Calculated properties

HISS run on oxygen vacancy close to the interface between amorphous Al₂O₃ and (2̄01) β-Ga₂O₃, 0.8 Å into the β-Ga2O3 from interface 2, at a site bonded to 3 Ga (remark: one site in one model; a metastable level in HSE06; includes a wider rearrangement of the stack; the same calculation in HSE06 missed its lab check) finished: transition level above valence band of β-Ga2O3 (+2/+1) = 4.44 eV